Simulation summary

## (011) C₈H₈Cu₂N₈ surface [P2₁/c, No. 14], outermost layer Cu (out of Cu₂C₂N), subsurface C, N, N₂H, H, CuC₂N (out of Cu₂C₂N) and N
r²SCAN+rVV10 results
outward relaxation of surface Cu atoms relative to the slab center: -0.35 Å

## (101) europium dicarbide surface [I4/mmm, No. 139], outermost layer half a plane of C, subsurface half a plane of C and Eu
r2SCAN meta-GGA results
outward relaxation of surface C atoms relative to the slab center: -0.43 Å

## (201̄) Nb₁₂O₂₉ surface [C2/m, No. 12], outermost layer O (out of NbO), subsurface Nb (out of NbO₂), 2 O (out of NbO₂), Nb (out of NbO) and 2 O
r2SCAN meta-GGA results
outward relaxation of surface O atoms relative to the slab center: 0.01 Å

## Y2AlCrO6 [P21/c], (11-3) surface, ending in O over 3 O
r²SCAN+U results
outward relaxation of surface O atoms relative to the slab center: -0.23 Å

## (131) ZrSi2-type titanium digermanide surface, outermost layer TiGe, subsurface 2 Ge
r2SCAN meta-GGA results
outward relaxation of surface Ge atoms relative to the slab center: 0.14 Å
outward relaxation of surface Ti atoms relative to the slab center: -0.25 Å

## Ba2Cu3AuSb4 [P-4m2], (001) surface, ending in half a plane of CuAu over Sb
r2SCAN meta-GGA results
outward relaxation of surface Cu atoms relative to the slab center: -0.65 Å
outward relaxation of surface Au atoms relative to the slab center: -0.57 Å

## LaZn4 [Cmcm], (110) surface, ending in Zn over 2 Zn
r2SCAN meta-GGA results
outward relaxation of surface Zn atoms relative to the slab center: -0.24 Å

## (001) F₇SnY surface [P2₁, No. 4], outermost layer F, subsurface 2 F
r2SCAN meta-GGA results
outward relaxation of surface F atoms relative to the slab center: 0.07 Å

## (100) Mg₄NiPt₃ surface [I4/mmm, No. 139], outermost layer Mg₄NiPt₃, subsurface Mg₄NiPt₃
r2SCAN meta-GGA results
outward relaxation of surface Mg atoms relative to the slab center: 0.13 Å
outward relaxation of surface Ni atoms relative to the slab center: -0.24 Å
outward relaxation of surface Pt atoms relative to the slab center: -0.14 Å

## (001) triclinic cupric tungstate surface, outermost layer O, subsurface CuO
r2SCAN meta-GGA results
outward relaxation of surface O atoms relative to the slab center: -0.09 Å

## (011) Cu₂Y surface [Imma, No. 74], outermost layer YCu, subsurface Cu
r2SCAN meta-GGA results
outward relaxation of surface Cu atoms relative to the slab center: -0.28 Å
outward relaxation of surface Y atoms relative to the slab center: -0.06 Å

## (112̄) CaF₅W surface [C2/c, No. 15], outermost layer 2 F, subsurface F
r²SCAN+U results
outward relaxation of surface F atoms relative to the slab center: -0.07 Å

## (101̄1) yttrium triiodide surface [R3̄, No. 148], outermost layer I, subsurface I and Y
r²SCAN+rVV10 results
outward relaxation of surface I atoms relative to the slab center: 0.33 Å

## (021) ditantalum pentoxide surface [Pbam, No. 55], outermost layer O, subsurface TaO
r2SCAN meta-GGA results
outward relaxation of surface O atoms relative to the slab center: 0.45 Å

## (001) distrontium diphosphate surface [Pnma, No. 62], outermost layer O (out of 3 O), subsurface P, O, 2 O (out of 3 O) and Sr
r2SCAN meta-GGA results
outward relaxation of surface O atoms relative to the slab center: -0.07 Å

## (101) Pt₅Ti₃ surface [Ibam, No. 72], outermost layer TiPt, subsurface TiPt₃
r2SCAN meta-GGA results
outward relaxation of surface Pt atoms relative to the slab center: -0.04 Å
outward relaxation of surface Ti atoms relative to the slab center: -0.13 Å

## (201̄) Se₄Ti₃ surface [C2/m, No. 12], outermost layer Se, subsurface Se and Ti
r2SCAN meta-GGA results
outward relaxation of surface Se atoms relative to the slab center: 0.02 Å

## (001) La₃NiPd surface [C2/m, No. 12], outermost layer Pd, subsurface La
r2SCAN meta-GGA results
outward relaxation of surface Pd atoms relative to the slab center: -0.46 Å

## (201̄) Ga₂Se₅ surface [C2/m, No. 12], outermost layer Se, subsurface Se and Ga
r²SCAN+rVV10 results
outward relaxation of surface Se atoms relative to the slab center: -0.02 Å

## (100) Ca₂MnO₈Ta₂ surface [C2/c, No. 15], outermost layer half a plane of Mn, subsurface O
r²SCAN+U results
outward relaxation of surface Mn atoms relative to the slab center: -0.60 Å

## (111) spinel Ni₃O₄ surface, outermost layer half a plane of Ni, subsurface Ni and 4 O
r2SCAN meta-GGA results
outward relaxation of surface Ni atoms relative to the slab center: -0.10 Å

## AgCuInF6 [C2/c], (110) surface, ending in CuF2 (out of CuInF3) over F, InF (out of CuInF3) and Ag2F4
r2SCAN meta-GGA results
outward relaxation of surface Cu atoms relative to the slab center: -0.38 Å

## (102) emplectite BiCuS₂ surface, outermost layer S, subsurface 2 Cu
r²SCAN+rVV10 results
outward relaxation of surface S atoms relative to the slab center: 0.07 Å

## CoGeS [P21/c], (100) surface, ending in S over Co
r2SCAN meta-GGA results
outward relaxation of surface S atoms relative to the slab center: -0.24 Å

## (001) CoO₃PScSr₂ surface [P4/nmm, No. 129], outermost layer O, subsurface Sr
r2SCAN meta-GGA results
outward relaxation of surface O atoms relative to the slab center: -0.01 Å

## (110) antiperovskite IrMn₃N surface, outermost layer half a plane of Mn, subsurface MnIrN
r2SCAN meta-GGA results
outward relaxation of surface Mn atoms relative to the slab center: -0.31 Å

## (001) CuMg₂O₈P₂ surface [P1̄, No. 2], outermost layer O, subsurface O and Mg
r2SCAN meta-GGA results
outward relaxation of surface O atoms relative to the slab center: -0.01 Å

## (110) AlFeMnTa surface [F4̄3m, No. 216], outermost layer AlFeMnTa, subsurface AlFeMnTa
r2SCAN meta-GGA results
outward relaxation of surface Ta atoms relative to the slab center: -0.09 Å
outward relaxation of surface Mn atoms relative to the slab center: 0.08 Å
outward relaxation of surface Fe atoms relative to the slab center: -0.16 Å
outward relaxation of surface Al atoms relative to the slab center: -0.07 Å

## (001) Bi₆O₂₀P₄Sr surface [P1̄, No. 2], outermost layer Bi, subsurface O
r2SCAN meta-GGA results
outward relaxation of surface Bi atoms relative to the slab center: -0.31 Å

## (111) CrF₆Sc surface [Fm3̄m, No. 225], outermost layer half a plane of Cr, subsurface 3 F
r²SCAN+U results
outward relaxation of surface Cr atoms relative to the slab center: -2.31 Å

## Na2YMoO4(PO4) [Ibca], (001) surface, ending in 2 O over Mo
r2SCAN meta-GGA results
outward relaxation of surface O atoms relative to the slab center: -0.06 Å

## YBiO3 [Pnma], (100) surface, ending in 2 O over O
r2SCAN meta-GGA results
outward relaxation of surface O atoms relative to the slab center: -0.23 Å